{"formula": "4H-silicon carbide", "sg": "P63mc, hexagonal", "case": "complex of a vanadium dopant on a Si site and a C-site vacancy, in the hh configuration (C on h, Si on h), M = 1 μB (q = +2) and 2 μB (q = +1), metastable structure at q = +2", "xc": "DD-r²SCAN", "remark": "such barriers missed their lab check, and real ones can be far lower", "classical barrier to hole trapping by the defect in charge state +1, from configuration-coordinate curves [eV]": 0.02, "Marcus hole-capture barrier, q = +1 [eV]": 0.02}
{"formula": "SiH3Cl* dissociation to SiH2Cl* + H* on the (110) face of Si-terminated Mo3Si carrying 3.7 N(CH3)2 per nm²", "case": "surface cell area 1.35 nm²", "xc": "optB88-vdW//rev-vdW-DF2", "remark": "the same calculation in rev-vdW-DF2 missed its lab check on clean surfaces' barriers; an adsorbed state may be short-lived; the layer rearranges into a higher form than its reference, and a lower one may exist; the search may have missed a lower arrangement of the layer", "energy barrier for the surface reaction from the adsorbed initial state [eV]": 0.32}
{"formula": "amorphous phase of In-Ga-Zn-O with 3:1:2 cation stoichiometry", "case": "In atom (bonded to 5 O; 3.17 Å from the defect) at interstitial H (charge -1; as a hydroxyl; nearest metals Ga at 2.3 Å, In at 2.6 Å, In at 2.8 Å, In at 2.8 Å and Ga at 3.0 Å)", "xc": "r²SCAN", "remark": "such values missed their lab check, which had only other elements; a learned potential made the glass; it may ionize in a larger cell; metals trap two of the electrons, and in HSE06 such forms are almost never as stable as charge +1", "¹¹⁵In quadrupolar coupling constant C_Q [MHz]": -252, "asymmetry parameter of the nuclear quadrupole interaction": 0.61}
{"formula": "gallium phosphide", "case": "Cl dopant on a P site, neutral, Cl relaxed off-center, defect concentration 1 × 10²⁰ cm⁻³, 300 K, RTA", "xc": "HSE06 (partly with r²SCAN force constants) + T-matrix and Boltzmann transport", "remark": "the same calculation in r2SCAN missed its lab check; rough, as an atom is too loosely held to be harmonic", "50% accumulation frequency of the lattice thermal conductivity [THz]": 1.0, "phonon mean-free-path threshold below which 50% of heat conduction occurs [nm]": 510}
{"formula": "aluminum arsenide", "sg": "F-43m, cubic", "case": "under [211] uniaxial tensile stress", "xc": "r²SCAN", "remark": "on a coarse k-mesh that may miss the band edges", "band gap at the r2SCAN maximum stress [eV]": 0.49}
{"formula": "single W adatom on Ta(110) with 0.25 ML Ti substituted into the top layer", "xc": "RPBE", "remark": "not checked against measurements; the added element's arrangement is assumed", "adatom migration barrier for hopping in the most favourable direction [eV]": 0.828}
{"formula": "GaN (10-10) surface, otherwise clean", "case": "reaction NH3(g) + C2H5* → NH2* + C2H6(g) (exchange with a surface group; the molecule's H atom bonds to the surface group's C atom, and the rest of the molecule stays on the surface) at a surface Ga atom, co-adsorbed H on an adjacent N, slab supercell with 1.32 nm² surface area per side", "xc": "r²SCAN+rVV10", "transition-state interatomic distance of the H–C bond made in the reaction [angstrom]": 1.27, "transition-state interatomic distance of the N–H bond broken in the reaction [angstrom]": 1.56, "transition-state interatomic distance of the Ga–C bond broken in the reaction [angstrom]": 2.24, "lower bound on the TS imaginary frequency [cm-1]": 843}
{"formula": "H-terminated Si(100)-(2×1) (one H per dimer atom)", "case": "band of the skeletal bend at C bonded to three C and Hf (mixed with the skeletal bend at CH bonded to two C and Hf; the higher in wavenumber of 2 such; 2 modes per cell) at the reacting site after the step Si-H* + Hf(MeCp)2Me(OMe) → Si-Hf(MeCp)2(OMe)* + CH4, cell area 1.2 nm²", "xc": "rev-vdW-DF2", "remark": "not checked against measurements; the product may have lower forms", "infrared band strength per cell for out-of-plane polarisation [km/mol]": 0.0}
{"formula": "rutile germania", "sg": "P42/mnm, tetragonal", "case": "Ga–vacancy complex (Ga_{Ge}–V_{O}), charge 0, spin 1/2, about Cs symmetry, nucleus: O with 3 Ge at 1.87 to 1.93 Å, 1.93 Å from the atom with the most spin, mean of 2 alike", "xc": "HSE", "remark": "this charge is never the stable one", "smallest-magnitude principal value of the ¹⁷O hyperfine tensor [MHz]": -65.1, "intermediate-magnitude principal value of the ¹⁷O hyperfine tensor [MHz]": -65.4, "oxygen-17 hyperfine interaction tensor eigenvalue farthest from zero [MHz]": -88.7, "core spin-polarisation contribution to A_iso(¹⁷O) [MHz]": 5.11}
{"formula": "LiF(100) surface", "case": "ligand transfer F* + SnCl2 → Cl* + SnFCl, which hands Cl to a top Li atom (originally bonded to 5 F), 1.18 nm² surface cell", "xc": "RPBE//r²SCAN+rVV10", "remark": "not checked against measurements", "adsorption energy before reaction (negative if bound) [eV]": -0.20, "ΔEr between separated reactants and separated products, surface in its lowest-lying structure found [eV]": 0.68}
{"formula": "hydroxylated monoclinic HfO2(-111), with 2.3 terminal OH and 2.3 bridging OH per nm²", "case": "band of the bend of OH bonded to Hf and Zr (the higher in wavenumber of 2 such; one mode per cell) at the reacting site after the step O-H* + ZrCl4 → O-ZrCl3* + HCl, 1.3 nm² cell", "xc": "rev-vdW-DF2", "remark": "not checked against measurements; the product may have lower forms", "infrared band strength per cell for out-of-plane polarisation [km/mol]": 62}
{"formula": "gaseous Ga(O)H", "case": "name: hydridooxogallium", "xc": "G0W0@ωB97X-D3(BJ)//ωB97X-D3(BJ)", "EB of occupied level 1 (numbered from the HOMO, degenerate levels grouped) [eV]": 10.2}